Calculated properties

## isolated slab with 6 metal-atom layers built from bulk P42/nmc Hf0.5Zr0.5O2 in the (001) orientation, 3.6 x 3.6 x 5.2 Å reference cell for hkl, interleaved Hf and Zr planes, top and bottom surfaces each with 1 HCl adsorbed per 26 Å² cell
r2SCAN+rVV10 results
remark: not checked against measurements; the film left that phase as it relaxed, and what it became depends on the search
change from the bulk in the spacing between cation layers 1 and 2 (counted from the surface, mean of both faces): 1.3 %
change from the bulk in the spacing between cation layers 2 and 3 (counted from the surface, mean of both faces): 2.5 %
change from the bulk in the spacing between cation layers 3 and 4 (counted from the surface, mean of both faces): 1.9 %

## vacuum-separated HfO2 (101) slab containing 4 cation planes and constructed from the non-centrosymmetric orthorhombic structure (space group Pca2_1), polar c axis, OH⁻ groups added to the positive face and H⁺ ions to the negative face, 1 of each per 36 Å² surface cell
r2SCAN+rVV10 results
remark: not checked against measurements
change from the bulk in the spacing between cation layers 1 and 2 (counted from the polarization's positive face): -12.0 %
change from the bulk in the spacing between cation layers 2 and 3 (counted from the polarization's positive face): 7.3 %
change from the bulk in the spacing between cation layers 3 and 4 (counted from the polarization's positive face): -12.7 %

## freestanding (111)-oriented cubic Fm-3m ZrO2 thin film with a thickness of 5 cation layers, surface loading of 2 H2O for every 45 Å² of each face
r2SCAN+rVV10 results
remark: not checked against measurements; the film left that phase as it relaxed, and what it became depends on the search; sensitive to the arrangement of H
change from the bulk in the spacing between cation layers 1 and 2 (counted from the face with the higher vacuum level): 5.8 %
change from the bulk in the spacing between cation layers 2 and 3 (counted from the face with the higher vacuum level): 3.4 %
change from the bulk in the spacing between cation layers 3 and 4 (counted from the face with the higher vacuum level): 2.8 %
change from the bulk in the spacing between cation layers 4 and 5 (counted from the face with the higher vacuum level): 3.5 %